First-principles data

amorphous 45.9Ta2O5-27.5La2O3-10.1Nb2O5-16.5TiO2 (mol%) / r²SCAN (remark: a learned potential made the glass) / εs: 20.4
amorphous Si0.62Al0.38O1.431N0.253 / r²SCAN (remark: a learned potential made the glass) / εs: 6.17
Fe82B12Ga6 glass / r²SCAN (remark: a learned potential made the glass) / density ρ: 7.512 g/cc / mean coordination number (MCN): 12.3 / avg. bond length: 2.528 Å / formation energy: 0.0527 eV atom⁻¹
amorphous Ge27Te73 / r²SCAN (remark: a learned potential made the glass) / εs: 26.3
amorphous As21Ge15Te64 / r2SCAN+rVV10 (remark: a learned potential made the glass) / density ρ: 5.360 g/cc / Young's modulus (Y): 20.5 GPa / mean coordination number (MCN): 2.59 / avg. bond length: 2.656 Å / formation energy: 0.0824 eV atom⁻¹
amorphous H50C30Si12O8 (density 2.108 g/cm³) / r2SCAN+rVV10 (remark: a learned potential made the glass) / Young's modulus (Y): 106 GPa / avg. bond length: 1.700 Å / formation energy: -0.341 eV atom⁻¹ / hydrostatic pressure: 11 GPa
Fe66B26Nb8 glass / r²SCAN (remark: a learned potential made the glass) / density ρ: 7.357 g/cc / mean coordination number (MCN): 11.9 / avg. bond length: 2.469 Å / formation energy: -0.0209 eV atom⁻¹
amorphous Sb19Ge12Se64S5 / r2SCAN with HSE06's shift (remark: a learned potential made the glass) / refractive index at a wavelength of 1550 nm: 2.858
amorphous As27Si20Ge7S46 / r2SCAN+D3 (remark: a learned potential made the glass) / formation energy: -0.329 eV atom⁻¹
amorphous 66.3HfO2-28.4TiO2-5.3Ta2O5 (mol%) / r2SCAN+rVV10 (remark: a learned potential made the glass) / density ρ: 7.952 g/cc / Young's modulus (Y): 140 GPa / average coordination number of the cations: 6.16 / avg. bond length: 2.057 Å / formation energy: -3.54 eV atom⁻¹
Fe60Co28B6Zr6 glass / r²SCAN (remark: a learned potential made the glass) / density ρ: 7.790 g/cc / mean coordination number (MCN): 12.5 / avg. bond length: 2.578 Å / formation energy: 0.0392 eV atom⁻¹
amorphous Hf0.64Lu0.36O0.728N0.728 / r2SCAN with HSE06's shift (remark: a learned potential made the glass) / calculated Tauc-plot optical bandgap: 3.28 eV / refractive index at a wavelength of 633 nm: 2.408